First-principles data

La3BiCu2O8 (Amm2, no. 38) was studied in DFT-r2SCAN, where its largest atomic magnetic moment equals 0.47 μ_B and its saturation magnetic polarisation Js equals 0.00 T.
Within DFT-r2SCAN, Ba7PbRu16O48 (P-31m) is found to have a largest atomic magnetic moment of 1.37 μ_B and a saturation magnetic polarisation Js of 0.00 T.
Within DFT-r2SCAN, antiperovskite Ti3InN is found to have a largest atomic magnetic moment of 0.39 μ_B, a saturation magnetic polarisation Js of 0.00 T, an unsigned degree of spin polarisation at EF of 0.00 % and a ferromagnetic stabilization energy relative to the lowest competing magnetic order of -16 meV per magnetic atom.
Within DFT-r2SCAN, Gd5MgAl4 (P4/mmm, no. 123) is found to have a largest atomic magnetic moment of 7.34 μ_B, a saturation magnetic polarisation Js of 0.00 T, an unsigned degree of spin polarisation at EF of 0.00 % and a ferromagnetic stabilization energy relative to the lowest competing magnetic order of -54 meV per magnetic atom.